First-principles data

monoclinic zirconia, H_i–O_i complex, charge 0, spin 1/2, about C1 symmetry, nucleus: Zr with 8 O at 2.06 to 2.36 Å, 4.26 Å from the atom with the most spin by r2SCAN on HSE06 geometries (remark: this charge is never the stable one; the isotropic part lacks core polarization; in a test radical the isotropic part was over 25% off the all-electron value) → anisotropic component (A∥ − A_iso)/2 of the ⁹¹Zr hyperfine tensor -2.13 MHz